Calculated properties

Within r2SCAN+rVV10, the etch step (*Ge)SiH3 + HF(g) → *GeH + SiH3F(g) (HF breaking the last Si-Ge back bond) on Ge(111), with one H on each top Ge atom (1.25 nm² cell) is found to have a Si-F distance at the transition state (a bond that the reaction forms) of 1.94 Å, a Ge-H distance at the transition state (a bond that the reaction forms) of 1.82 Å, a fluorine–hydrogen separation in the transition state for the bond that breaks of 1.21 Å, a silicon–germanium separation in the transition state for the bond that breaks of 2.68 Å and a TS imaginary frequency (lower bound) of 966 cm⁻¹.